- In3AlN4 (indium aluminum nitride) (Pm, #6): DFT-PBEsol Γ-point frequency of the computational cell's topmost phonon branch 661.6 cm⁻¹
- Hf3Ge2 (hafnium germanide) (P4/mbm, #127), neutral vacancy on the germanium sublattice (VGe), 40-atom host supercell: DFT-r2SCAN DOS within ~0.4 eV of EF 0.632 states/eV per atom